First-principles data

formula, case, method, remark, ⁶⁷Zn NQCC (C_Q) [MHz]
amorphous gallium zinc oxide with an atomic Ga:Zn ratio of 1:2, "Zn atom (bonded to 4 O; 3.44 Å from the defect) at an O vacancy with one H 2.6 Å away (charge -1; as H on metal; the missing O was bonded to 4 Zn; the metals nearest to the vacant site are Zn at 1.5 Å, Zn at 1.6 Å, Zn at 1.8 Å, Zn at 2.1 Å and Zn at 3.5 Å)", LAK on r2SCAN geometries, "such values missed their lab check; a learned potential made the glass; metals trap two of the electrons, and in HSE06 such forms are almost never as stable as charge +1", -24.0